DFT results

orthorhombic TiHfZrNbO<sub>8</sub> [Pmmm] by rSCAN (remark: doubtful: it includes the strain energy of another functional's geometry) => energy relative to the composition-weighted average of TiHf<sub>2</sub>NbO<sub>8</sub> and TiZr<sub>2</sub>NbO<sub>8</sub> in their Pmmm forms 1.845 meV/atom